Calculated properties

r2SCAN run on Hf2Au2In (space group P4_2/mnm, #136), (101)-oriented surface, 10.2 Å film finished: theoretical electronic band gap = 0.00 eV
HSE06 run on BaMgAsH (space group P3m1, #156), (11-20)-oriented surface, 4.5 Å film finished: theoretical electronic band gap = 1.98 eV